Computed values

KO₃Br (space group R3m), Rb at the K position, substitution level 1/7 | AM05 | calculated largest energy gap near the Fermi level 3.704 eV | calculated electronic gap between occupied and empty levels 3.704 eV